DFT results

When In8P7As in R3 ([0001] axis strained uniaxially by -1.2%) is calculated with PET-MAD-S 1.6 (machine-learned potential), the strain energy is 0.958 meV/atom and the uniaxial stress (+ tensile, − compressive) is -1.075 GPa.
When GaIn5Sb6 in Pm is calculated with revPBE, the calculated band gap is 0.00 eV.
We ran SevenNet-l3i5 (machine-learned potential) on Co4MoTa in F-43m and found that its GH is 94.14 GPa, its E_Hill is 248.0 GPa, its stiffness matrix element C11 is 324.5 GPa, its stiffness matrix element C12 is 176.9 GPa, its stiffness matrix element C44 is 110.8 GPa and its Voigt-Reuss-Hill Poisson ratio ν_VRH is 0.317.
We ran SCAN on MoH in P4_2/mmc and found that its electronic density of states near the Fermi level (within about 0.2 eV) is 0.482 states/eV per atom and its ⟨vF⟩ is 5.366 10⁵ m/s.